Simulation summary

When a two-atom system of uncharged Sc and Ag in free space (pair energy minus the sum of the isolated-atom energies, lowest state found) is calculated with scalar-relativistic MP2 (remark: not checked against measurements), the interaction energy (2.2 Å apart) is -0.705 eV and the interaction energy (2.4 Å apart) is -1.184 eV.
When a two-atom system of uncharged Cu and W in free space (pair energy minus the sum of the isolated-atom energies, lowest state found) is calculated with scalar-relativistic CCSD(T) (remark: not checked against measurements; lacks spin-orbit coupling, which matters here), the interaction energy (2 Å apart) is -0.612 eV and the interaction energy (2.2 Å apart) is -1.568 eV.
We ran scalar-relativistic Hartree-Fock on a two-atom system of uncharged Hf and W in free space (pair energy minus the sum of the isolated-atom energies, lowest state found) (remark: not checked against measurements; lacks spin-orbit coupling, which matters here) and found that its interaction energy (1.8 Å apart) is 6.208 eV, its interaction energy (2 Å apart) is 2.778 eV and its interaction energy (2.2 Å apart) is 1.395 eV.
When a two-atom system of uncharged V and Ni in free space (pair energy minus the sum of the isolated-atom energies, lowest state found) is calculated with scalar-relativistic MP2 (remark: not checked against measurements; less sure, as one determinant describes the pair poorly; far from CCSD(T), as second order isn't enough), the interaction energy (1.6 Å apart) is -1.419 eV and the interaction energy (1.8 Å apart) is -2.460 eV.
We ran scalar-relativistic Hartree-Fock on a two-atom system of uncharged F and Ni in free space (pair energy minus the sum of the isolated-atom energies, lowest state found) (remark: not checked against measurements) and found that its interaction energy (0.4 Å apart) is 968.5 eV, its interaction energy (0.45 Å apart) is 671.7 eV, its interaction energy (0.5 Å apart) is 476.3 eV, its interaction energy (0.6 Å apart) is 256.7 eV, its interaction energy (0.7 Å apart) is 149.4 eV and its interaction energy (0.8 Å apart) is 90.92 eV.
We ran scalar-relativistic MP2 on an isolated pair of neutral Li and Ca atoms (lowest electronic state found, relative to the separate atoms) (remark: not checked against measurements) and found that its interaction energy (1.3 Å apart) is 9.756 eV, its interaction energy (1.4 Å apart) is 7.468 eV, its interaction energy (1.5 Å apart) is 5.918 eV, its interaction energy (1.6 Å apart) is 4.823 eV, its interaction energy (1.8 Å apart) is 3.363 eV and its interaction energy (2 Å apart) is 2.386 eV.
When an isolated pair of neutral Li and Si atoms (lowest electronic state found, relative to the separate atoms) is calculated with scalar-relativistic MP2 (remark: not checked against measurements), the interaction energy (0.6 Å apart) is 90.91 eV, the interaction energy (0.7 Å apart) is 55.10 eV, the interaction energy (0.8 Å apart) is 35.06 eV, the interaction energy (0.9 Å apart) is 23.45 eV, the interaction energy (1 Å apart) is 16.39 eV and the interaction energy (1.1 Å apart) is 11.81 eV.
When a two-atom system of uncharged Ar and Ru in free space (pair energy minus the sum of the isolated-atom energies, lowest state found) is calculated with scalar-relativistic CCSD(T) (remark: not checked against measurements), the interaction energy (0.7 Å apart) is 501.2 eV, the interaction energy (0.8 Å apart) is 303.7 eV, the interaction energy (0.9 Å apart) is 183.9 eV, the interaction energy (1 Å apart) is 115.0 eV, the interaction energy (1.1 Å apart) is 74.12 eV and the interaction energy (1.2 Å apart) is 48.43 eV.
We ran scalar-relativistic MP2 on a two-atom system of uncharged Sc and Cr in free space (pair energy minus the sum of the isolated-atom energies, lowest state found) (remark: not checked against measurements) and found that its interaction energy (0.6 Å apart) is 531.8 eV, its interaction energy (0.7 Å apart) is 285.6 eV, its interaction energy (0.8 Å apart) is 162.7 eV, its interaction energy (0.9 Å apart) is 98.72 eV, its interaction energy (1 Å apart) is 58.71 eV and its interaction energy (1.8 Å apart) is -0.051 eV.
We ran scalar-relativistic LDA on an isolated pair of neutral Ir and Hg atoms (lowest electronic state found, relative to the separate atoms) (remark: not checked against measurements) and found that its interaction energy (0.45 Å apart) is 8045.9 eV, its interaction energy (0.5 Å apart) is 5577.0 eV, its interaction energy (0.6 Å apart) is 2881.4 eV, its interaction energy (0.7 Å apart) is 1604.7 eV, its interaction energy (0.8 Å apart) is 932.1 eV and its interaction energy (0.9 Å apart) is 559.0 eV.
We ran scalar-relativistic Hartree-Fock on a two-atom system of uncharged Ag and Re in free space (pair energy minus the sum of the isolated-atom energies, lowest state found) (remark: not checked against measurements) and found that its interaction energy (0.9 Å apart) is 420.6 eV and its interaction energy (1 Å apart) is 258.5 eV.
When an isolated pair of neutral K and Cu atoms (lowest electronic state found, relative to the separate atoms) is calculated with scalar-relativistic PBE0 (remark: not checked against measurements), the interaction energy (0.2 Å apart) is 10313.4 eV, the interaction energy (0.25 Å apart) is 6356.3 eV, the interaction energy (0.3 Å apart) is 4081.9 eV, the interaction energy (0.35 Å apart) is 2747.3 eV, the interaction energy (0.4 Å apart) is 1936.5 eV and the interaction energy (0.45 Å apart) is 1416.1 eV.
When an isolated pair of neutral Be and Mn atoms (lowest electronic state found, relative to the separate atoms) is calculated with scalar-relativistic CCSD(T) (remark: not checked against measurements), the interaction energy (0.8 Å apart) is 49.36 eV, the interaction energy (0.9 Å apart) is 29.93 eV, the interaction energy (1 Å apart) is 19.01 eV, the interaction energy (1.1 Å apart) is 12.73 eV, the interaction energy (1.2 Å apart) is 8.997 eV and the interaction energy (1.5 Å apart) is 3.895 eV.
We ran scalar-relativistic r²SCAN on an isolated pair of neutral Kr and Nb atoms (lowest electronic state found, relative to the separate atoms) (remark: not checked against measurements) and found that its interaction energy (0.3 Å apart) is 9266.5 eV, its interaction energy (0.35 Å apart) is 6179.0 eV, its interaction energy (0.4 Å apart) is 4319.0 eV, its interaction energy (0.45 Å apart) is 3153.4 eV, its interaction energy (0.5 Å apart) is 2270.5 eV and its interaction energy (0.6 Å apart) is 1223.3 eV.
When a two-atom system of uncharged He and Sn in free space (pair energy minus the sum of the isolated-atom energies, lowest state found) is calculated with scalar-relativistic CCSD(T) (remark: not checked against measurements), the interaction energy (0.8 Å apart) is 55.87 eV, the interaction energy (0.9 Å apart) is 35.71 eV, the interaction energy (1 Å apart) is 22.87 eV, the interaction energy (1.1 Å apart) is 14.74 eV, the interaction energy (1.2 Å apart) is 9.599 eV and the interaction energy (1.3 Å apart) is 6.327 eV.
When an isolated pair of neutral K and Fe atoms (lowest electronic state found, relative to the separate atoms) is calculated with scalar-relativistic MP2 (remark: not checked against measurements), the interaction energy (0.2 Å apart) is 9372.0 eV, the interaction energy (0.25 Å apart) is 5849.2 eV, the interaction energy (0.3 Å apart) is 3797.7 eV, the interaction energy (0.35 Å apart) is 2543.3 eV, the interaction energy (0.4 Å apart) is 1768.0 eV and the interaction energy (0.45 Å apart) is 1276.5 eV.
We ran scalar-relativistic LDA on a two-atom system of uncharged Ni and Ag in free space (pair energy minus the sum of the isolated-atom energies, lowest state found) (remark: not checked against measurements) and found that its interaction energy (0.7 Å apart) is 583.9 eV, its interaction energy (0.8 Å apart) is 344.5 eV, its interaction energy (0.9 Å apart) is 212.3 eV, its interaction energy (1 Å apart) is 133.1 eV, its interaction energy (1.1 Å apart) is 83.56 eV and its interaction energy (1.2 Å apart) is 52.06 eV.
We ran scalar-relativistic PBE0 on a two-atom system of uncharged As and Nb in free space (pair energy minus the sum of the isolated-atom energies, lowest state found) (remark: not checked against measurements) and found that its interaction energy (0.3 Å apart) is 8565.9 eV, its interaction energy (0.35 Å apart) is 5765.1 eV, its interaction energy (0.4 Å apart) is 3987.3 eV, its interaction energy (0.45 Å apart) is 2870.3 eV, its interaction energy (0.5 Å apart) is 2122.2 eV and its interaction energy (0.6 Å apart) is 1121.9 eV.
We ran scalar-relativistic ωB97M-V on an isolated pair of neutral Cd and W atoms (lowest electronic state found, relative to the separate atoms) (remark: not checked against measurements; lacks spin-orbit coupling, which matters here) and found that its interaction energy (1.1 Å apart) is 168.1 eV, its interaction energy (1.2 Å apart) is 109.7 eV, its interaction energy (1.3 Å apart) is 72.66 eV, its interaction energy (1.4 Å apart) is 48.86 eV, its interaction energy (1.5 Å apart) is 33.25 eV and its interaction energy (1.6 Å apart) is 22.60 eV.
When an isolated pair of neutral Sc and Cs atoms (lowest electronic state found, relative to the separate atoms) is calculated with scalar-relativistic PBE0 (remark: not checked against measurements), the interaction energy (0.25 Å apart) is 11578.9 eV, the interaction energy (0.3 Å apart) is 7452.3 eV, the interaction energy (0.35 Å apart) is 5036.9 eV, the interaction energy (0.4 Å apart) is 3551.1 eV, the interaction energy (0.45 Å apart) is 2592.0 eV and the interaction energy (0.5 Å apart) is 1922.3 eV.
We ran scalar-relativistic ωB97M-V on an isolated pair of neutral Fe and Rh atoms (lowest electronic state found, relative to the separate atoms) (remark: not checked against measurements) and found that its interaction energy (2 Å apart) is -1.379 eV.
When an isolated pair of neutral Ti and Ir atoms (lowest electronic state found, relative to the separate atoms) is calculated with scalar-relativistic r²SCAN (remark: not checked against measurements), the interaction energy (0.7 Å apart) is 678.9 eV, the interaction energy (0.8 Å apart) is 385.8 eV and the interaction energy (0.9 Å apart) is 224.0 eV.
We ran scalar-relativistic Hartree-Fock on a two-atom system of uncharged Mg and Y in free space (pair energy minus the sum of the isolated-atom energies, lowest state found) (remark: not checked against measurements) and found that its interaction energy (1.8 Å apart) is 7.489 eV, its interaction energy (2 Å apart) is 4.322 eV, its interaction energy (2.2 Å apart) is 2.440 eV, its interaction energy (2.4 Å apart) is 1.323 eV, its interaction energy (2.6 Å apart) is 0.723 eV and its interaction energy (2.8 Å apart) is 0.471 eV.
We ran scalar-relativistic PBE0 on a two-atom system of uncharged Mo and Ba in free space (pair energy minus the sum of the isolated-atom energies, lowest state found) (remark: not checked against measurements) and found that its interaction energy (0.8 Å apart) is 649.1 eV, its interaction energy (0.9 Å apart) is 413.4 eV, its interaction energy (1 Å apart) is 269.9 eV, its interaction energy (1.1 Å apart) is 176.3 eV, its interaction energy (1.2 Å apart) is 116.7 eV and its interaction energy (1.3 Å apart) is 76.70 eV.